First-principles data

1. zinc-blende GaN(110) in F$\bar{4}$3m, d$_{slab}$ = 8.0 Å: PBE surface energy 1.71 J m-2
2. orthorhombic MoP$_{2}$(010) in Cmc2$_{1}$, d$_{slab}$ = 5.6 Å: PBEsol surface energy 1.57 J m-2
3. orthorhombic I$_{2}$Sr(001) in Pnma, d$_{slab}$ = 17.0 Å: PET-MAD-S 1.6+D3(BJ) (machine-learned potential) surface energy 0.53 J m-2
4. tetragonal O$_{2}$Ru(001) in P4$_{2}$/mnm, d$_{slab}$ = 20.1 Å: SevenNet-l3i5 (machine-learned potential) surface energy 2.03 J m-2
5. pyrite-type NiP$_{2}$(001), d$_{slab}$ = 10.8 Å: PBEsol surface energy 1.23 J m-2
6. tetragonal Cr$_{2}$MoN$_{2}$Nb(110) in P4mm, d$_{slab}$ = 4.2 Å: PET-OMat-S (machine-learned potential) surface energy 1.58 J m-2
7. MoSi2-type AlAu$_{2}$(001) in I4/mmm, d$_{slab}$ = 8.7 Å: EAM (force field) surface energy 1.40 J m-2
8. AlO$_{3}$Sc perovskite(001) in Pnma, d$_{slab}$ = 7.5 Å: PBE surface energy 1.57 J m-2
9. tetragonal CNTi$_{2}$(110) in P4/mmm, d$_{slab}$ = 6.4 Å: PET-OMat-S (machine-learned potential) surface energy 1.35 J m-2
10. hcp Co(10$\bar{1}$0), d$_{slab}$ = 6.5 Å: PBE surface energy 2.29 J m-2 [experiment: Co (β (HCP), P63/mmc): mean surface energy 2.1 J/m²]
11. trigonal ordered Cd$_{0.5}$Zn$_{0.5}$Se(11$\bar{2}$0) in P3m1, d$_{slab}$ = 4.1 Å: PBEsol surface energy 0.27 J m-2
12. monoclinic Al$_{2}$GeO$_{7}$Si(010) in Cm, d$_{slab}$ = 7.8 Å: PBEsol surface energy 1.67 J m-2